Simulation summary

Ba2CuTeS5 (Cmc21) by r2SCAN+rVV10 shifted to the HSE06 gap => refractive index n (λ → ∞) 3.13, ε_inf 9.80, real part of the complex refractive index at 589 nm 2.70, birefringence in the long-wavelength limit 1.176, Δn at 589 nm 0.436, photon energy hν at the 1 per micron onset of direct absorption 1.36 eV